Computed values

[vdW-DF-C09] Heusler ZrNi2In (Fm-3m), (110) surface, 8.8 Å film (remark: doubtful: it includes the strain energy of another functional's geometry): surface energy γ = 2.03 J/m²
[r²SCAN] Ga5P3As2 (Cm), (010) face, 5.9 Å film: surface energy γ = 0.87 J/m²
[PET-OMat-S (machine-learned potential)] Mg-Nb-Pt compound MgNbPt2 (P4/mmm), (110) face, 8.1 Å film: surface energy γ = 1.81 J/m²
[PBEsol] Ga3BN2P2 (P3m1), (11-20) face, 8.3 Å film: surface energy γ = 0.52 J/m²
[SevenNet-l3i5 (machine-learned potential)] Ti3TaSn2 (P-3m1), (10-10) surface, 16.1 Å film: surface energy γ = 1.33 J/m²
[LDA] MgCdSe2 (Cm), (010) surface, 10.6 Å film (remark: doubtful: it includes the strain energy of another functional's geometry): surface energy γ = 0.55 J/m²
[PET-OMAD-S (machine-learned potential)] Ru-Rh-Pt compound RuRh2Pt (I-4m2), (100) face, 5.7 Å film: surface energy γ = 2.66 J/m²
[PET-OMAD-S (machine-learned potential)] orthorhombic Ti3Sn, (110) face, 5.0 Å film: surface energy γ = 1.56 J/m²
[AM05] Rh8Sn (I4/mmm), (001) surface, 7.7 Å film (remark: doubtful: it includes the strain energy of another functional's geometry): surface energy γ = 2.51 J/m²
[PBEsol] Ga2PSb (Cm), (010) surface, 8.2 Å film: surface energy γ = 0.61 J/m²
[r²SCAN] RbCrSe2 (P-3m1), (11-20) surface, 3.8 Å film: surface energy γ = 0.37 J/m²
[MS-PBEl] Ta-Ag compound Ta8Ag (I4/mmm), (110) face, 13.6 Å film (remark: doubtful: it includes the strain energy of another functional's geometry): surface energy γ = 2.85 J/m²